## Pb3Sn2HgS6 in C2/m, #12
LDA results
remark: doubtful: it includes the strain energy of another functional's geometry
E_form: -0.50 eV atom⁻¹